Simulation summary

Cd₃Ir₂ [P3̄m1, trigonal] by PET-OMat-S (machine-learned potential) → volume 20.0 Å³/atom
HgLi₂S₂Se₂Si [Fmm2, orthorhombic] by LDA → volume 21.2 Å³/atom